Simulation summary

Ru₃O₃F₈ (space group No. 124) was studied in r2SCAN, where its density equals 3.96 g/cm³, its energy above competing phases equals 70 meV/atom and its cohesive energy equals 4.08 eV/atom.
NdThTaSiO8 (space group C2) was studied in r2SCAN, where its density equals 7.74 g/cm³ and its energy above competing phases equals 44 meV/atom.